DFT results

formula  space group  case  method  calculated band gap [eV]  measured
Cl3 Cs2 Rb1  P-3m1, No. 164  -  HSE06@PBE  6.57  -
rock-salt YSb  -  -  r2SCAN+rVV10  0.00  -
Fe1 P2  Pnnm, No. 58  on the lattice of RuP2  PBE0  2.18  unstrained Fe1 P2 (C18, Pnnm): band gap = 0.4 eV
As1 B2 Sb1  P-4m2, No. 115  -  MS2  1.05  -